The reaction Al-N-H* + TaCl5 → Al-N-TaCl4* + HCl (next cycle's ligand exchange; following N-H* + AlMe3 → N-AlMe2* + CH4 and then N-AlMe2* + NH3 → N-AlMe(NH2)* + CH4 and then N-AlMe(NH2)* + NH3 → N-Al(NH2)2* + CH4; the grafted Al is bonded to one N and two NH2 of the surface) on β-Si3N4(0001) with 6.0 NH2 and 6.0 NH per nm² (1.50 nm² cell) was studied in r²SCAN+rVV10 (remark: includes a rearrangement of the surface; other bonds change too), where its ΔZPE_ads (pre-reaction state) equals 0.11 eV.